DFT results

orthorhombic PbSrZr2O6 (No. 65) / PBE0@PBE / computed smallest direct gap: 5.039 eV